Simulation summary

[r2SCAN meta-GGA] ScNb2Ru3 in P4/mmm, no. 123: formation energy = -0.47 eV per atom
[r2SCAN meta-GGA] Rb2KTlF4 in P2/m, no. 10: formation energy = -2.62 eV per atom
[r2SCAN meta-GGA] BaCaZn in I4mm: formation energy = -0.14 eV per atom
[r²SCAN+rVV10] Cu2GaCl6 in P-1, no. 2: formation energy = -1.02 eV per atom